First-principles data

[DD-r2SCAN] monoclinic HfO2 in P21/c, No. 14, nitrogen–hydrogen complex (N_{i}–H_{i}), net spin 1 μB at charge -1 and 0 μB at charge -2, in a metastable form at charge -2 (remark: one charge is never the lowest (negative U); the same atoms are lower as another defect; such values missed their lab check): Franck–Condon shift dFC in charge state -1, from the geometry of charge state -2 = 1.62 eV, S (q = -1, from the q = -2 geometry) = 49, effective phonon energy ħΩ in charge state -1, along the -1/-2 configuration coordinate = 29 meV, Franck–Condon shift dFC in charge state -2, from the geometry of charge state -1 = 1.77 eV, S (q = -2, from the q = -1 geometry) = 56, effective phonon energy ħΩ in charge state -2, along the -1/-2 configuration coordinate = 29 meV